Simulation summary

With rev-vdW-DF2//r2SCAN+rVV10, we obtain for the reaction O-Co(C5H5)* + iPrOH → O-Co(OiPr)* + CpH (co-reactant's ligand exchange; following O-H* + CoCp2 → O-Co(C5H5)* + CpH; the grafted Co is bonded to one O and one OH of the surface) on hydroxylated α-cristobalite SiO2(101) with 4.9 single silanols per nm² (1.63 nm² surface cell) (remark: r2SCAN+rVV10 missed its lab check on barriers; a second program differs on some of this step's energies; its electronic state is in doubt; the reference surface isn't in its lowest form; the reference surface relaxed to a lower form) an activation barrier relative to the adsorbed state of 1.16 eV and an overall energy barrier including desorption (largest rise from any state to a later one) of 1.44 eV.